DFT results

SCAN+rVV10 predicts that MgRh₂NiC in P4/mmm has a volume of 12 Å^3/atom.

PET-MAD-S 1.6 (machine-learned potential) gives Hg2Zn2Se3Te in Cm (-1.2% biaxial strain in the (001) plane) a volume of 27 Å^3/atom.